r2SCAN+U predicts that the (10-1) surface plane of FeO [C2/c] has a valence band maximum below the vacuum level of 4.17 eV.

band alignment in G0W0 (on r2SCAN's bands) predicts that the (130) surface plane of CsLa2I7 [Cmmm] (remark: about 0.5 eV less on a face of like energy; the crystal distorts in a learned potential) has an ionization energy (G0W0) of 7.60 eV, a G0W0 electron affinity of 3.72 eV, a hole barrier height Φh from rutile-phase TiO2 (G0W0) of -0.58 eV and a G0W0 quasiparticle barrier height min(Φe, Φh) from TiO2 (rutile) of -0.58 eV.